1. cubic ZnO2(211) slab: r2SCAN meta-GGA (remark: may be polar) surface energy σ 1.17 J/m2